{"formula": "alpha-Al2O3", "sg": "R-3c", "case": "Fe on Al's site, charge 0, spin 5/2, about C3 symmetry, nucleus: O with 3 Al at 1.84 to 1.97 Å and 1 Fe at 1.92 Å, 1.92 Å from the atom with the most spin, mean of 3 alike", "xc": "HSE06 hybrid DFT", "site-projected net spin of p character (PAW sphere) [electrons]": 0.102}
{"formula": "monoclinic O₂Zr", "case": "Mg atom occupying a Zr lattice site (MgZr), charge -1, spin 1/2, about C1 symmetry, nucleus: O with 3 Zr at 2.03 to 2.18 Å, 2.87 Å from the atom with the most spin", "xc": "HSE06 hybrid DFT", "remark": "this charge is never the stable one", "site-projected net spin of p character (PAW sphere) [electrons]": 0.027}